Crystal; Space group; Case; Theory; Remark; Wavenumber of the lowest-lying optical phonon at the Brillouin zone centre (negative if imaginary) [cm-1]
Pb₂AlTaO₆; P4/mmm, tetragonal; -; MACE-MPA-0 (machine-learned potential); -; -44.08
Pt2OTe; -; sheet; DFT (LDA); -; -152.8
SnSiGe2; P3m1; -; PET-OMat-S (machine-learned potential); -; 41.68
Pt₃S₂Se₄; C2/m, monoclinic; -2.4% biaxial strain parallel to (001); optB88-vdW; doubtful: it relaxed to a cell whose proportions differ from the given one's by over 8%; 82.87
marcasite-type OsP2; Pnnm; -; PET-MAD-S 1.6 (machine-learned potential); -; 142.6
ScLuBiAlO₆; R3, rhombohedral; lattice fixed to that of ScGaBiAlO₆; DFT-PBE; -; 109.0
InGaAsP; Pmm2; -; DFT-PBE; -; 67.78
AgPb₃; Pm3̄m, cubic; -; MACE-MPA-0 (machine-learned potential); -; 31.89